Computed values

Q: What does rev-vdW-DF2 on r²SCAN+rVV10 geometries give for one H2 molecule in Si4O5N2 (amorphous) (energetically preferred site in one glass model, centered 2.83 Å from the nearest atom of the unperturbed network, closest approach H–O at 2.67 Å) (remark: not checked against measurements; a learned potential made the glass)?
A: The solution energy (from the free gas, negative if bound) is -0.11 eV.

Task: estimate the r²SCAN+rVV10 on r²SCAN geometries result for an extra Ru atom in amorphous Ga2O3 (charge +3, Fermi level at mid-gap, mean over cells' lowest sites) (remark: not checked against measurements; a learned potential made the glass).
Answer: solution energy (against bulk Ru) -0.04 eV and solution energy (against a free Ru atom) -6.71 eV

Q: What does DD-PBE0 on r²SCAN geometries give for an extra magnesium atom in CH2-bridged organosilicate glass (SiCOH) with a CH2 bridge fraction of 0.25 (total charge +2, E_F halfway between the band edges, sample mean over cells with the metal at each cell's lowest-energy site) (remark: not checked against measurements; the glass is a bond-switching model)?
A: The solution energy (against a free Mg atom) is -1.08 eV.

Task: estimate the r²SCAN result for an extra Al atom in ordinary-density amorphous SiO2 built by bond switching (total charge +1, E_F halfway between the band edges, sample mean over cells with the metal at each cell's lowest-energy site) (remark: not checked against measurements; the glass is a bond-switching model).
Answer: solution energy (against bulk Al) 1.09 eV and solution energy (against a free Al atom) -2.49 eV

Task: estimate the RPBE on r²SCAN geometries result for Pt on Ti's site in TiN (Fm-3m) (remark: not checked against measurements).
Answer: solution energy (against bulk Pt and bulk Ti) 6.99 eV

Q: What does PBEsol on r²SCAN geometries give for copper interstitial in amorphous Hf2Si2O5N2 (total charge +1, E_F halfway between the band edges, sample mean over cells with the metal at each cell's lowest-energy site) (remark: not checked against measurements; a learned potential made the glass)?
A: The solution energy (against bulk Cu) is 0.95 eV and the solution energy (against a free Cu atom) is -3.13 eV.

Q: What does r²SCAN give for aluminum at an interstitial site in hexagonal Ti3SiC2 (titanium silicon carbide) (P6_3/mmc) (remark: not checked against measurements; a lower, disordered structure isn't counted; it pushes an atom of Si off its site)?
A: The solution energy (against bulk Al) is 1.43 eV.

Q: What does RPBE on r²SCAN geometries give for an extra Zr atom in amorphous TiN (relaxed from the largest voids, mean over sites) (remark: not checked against measurements; a learned potential made the glass; the glass settled further at some sites)?
A: The solution energy (against bulk Zr) is -1.04 eV.

Task: estimate the r²SCAN+rVV10 on r²SCAN geometries result for atomic Na incorporated interstitially in silicon-rich a-SiN:H ([H] = 13 at.%) (charge state 0, ground-state site in each structural model, averaged over models) (remark: not checked against measurements; the glass is a bond-switching model; charge or spin leaves the guest in some cells).
Answer: solution energy (against bulk Na) -0.37 eV and solution energy (against a free Na atom) -1.50 eV

Task: estimate the RPBE on r²SCAN geometries result for tantalum interstitial in amorphous Cu50Ta50 (relaxation started from the biggest holes in the network, averaged over sites) (remark: not checked against measurements; a learned potential made the glass).
Answer: solution energy (against bulk Ta) 0.91 eV

Task: estimate the r²SCAN+rVV10 on rescaled r²SCAN geometries result for the bound vacancy–oxygen pair in cubic Pt (platinum) (Fm-3m) (O coordinated by 3 Pt, vacancy formation energy included, O from H2O releasing H2) (remark: not checked against measurements; run without spin, though r2SCAN would give the crystal moments).
Answer: solution energy (without zero-point energy) 3.59 eV and solution energy (with zero-point energy from r2SCAN) 3.38 eV

Q: What does PBE0-D3(BJ) on r²SCAN+rVV10 geometries give for one HF molecule in amorphous BN with sp² bonding (energetically preferred site in one glass model, centered 2.67 Å from the nearest atom of the unperturbed network, closest approach H–N at 1.68 Å) (remark: not checked against measurements; the glass is a bond-switching model; for the intact gas, which may also react with the glass)?
A: The solution energy (from the free gas, negative if bound) is -0.47 eV.

Task: estimate the RPBE on rescaled r²SCAN geometries result for iodine at an interstitial site in cubic Cu (copper) (Fm-3m) (most stable site, I takes a site of Cu and pushes that atom out, I next to 13 Cu, host Cu displaced off the lattice sites, I taken from I2 gas) (remark: not checked against measurements; the small cell strains the interstitial, raising its energy).
Answer: solution energy (without zero-point energy) 5.66 eV and solution energy (with zero-point energy from r2SCAN) 5.68 eV

Q: What does rev-vdW-DF2 on r²SCAN+rVV10 geometries give for one HF molecule in amorphous SiN:H network in which H makes up 20% of the atoms (Si44N62H26 cell) (energetically preferred site in one glass model, centered 1.92 Å from the nearest atom of the unperturbed network, closest approach H–N at 1.45 Å) (remark: not checked against measurements; the glass is a bond-switching model; for the intact gas, which may also react with the glass)?
A: The solution energy (from the free gas, negative if bound) is -0.72 eV.

Task: estimate the rev-vdW-DF2 on r²SCAN+rVV10 geometries result for one H2O molecule in SiOₓ (amorphous, x = 1.75, cell formula Si40O70) (energetically preferred site in one glass model, centered 2.5 Å from the nearest atom of the unperturbed network, closest approach H–O at 1.88 Å) (remark: not checked against measurements; the glass is a bond-switching model).
Answer: solution energy (from the free gas, negative if bound) -0.49 eV

Q: What does HSE06 on r²SCAN geometries give for a single Ba impurity in OSG (SiCOH) with a CH3/Si ratio of 1 (total charge +2, E_F halfway between the band edges, sample mean over cells with the metal at each cell's lowest-energy site) (remark: not checked against measurements; the glass is a bond-switching model)?
A: The solution energy (against a free Ba atom) is -2.93 eV.